First-principles data

HSE run on orthorhombic MnCr3O8 (Cmc2_1) finished: largest unsigned sphere-projected magnetic moment among manganese sites = 2.72 Bohr magnetons, largest unsigned sphere-projected magnetic moment among chromium sites = 1.76 Bohr magnetons, largest unsigned sphere-projected magnetic moment among oxygen sites = 0.12 Bohr magnetons
HSE run on Cs3Ba(AsO4)2 (C2/m) finished: largest unsigned sphere-projected magnetic moment among oxygen sites = 0.40 Bohr magnetons
HSE run on orthorhombic Ba2AgO3 (Immm) finished: largest unsigned sphere-projected magnetic moment among silver sites = 0.28 Bohr magnetons, largest unsigned sphere-projected magnetic moment among oxygen sites = 0.10 Bohr magnetons
HSE run on orthorhombic Ag2Ni3(HPO4)(PO4)2 (Ima2) finished: largest unsigned sphere-projected magnetic moment among nickel sites = 1.74 Bohr magnetons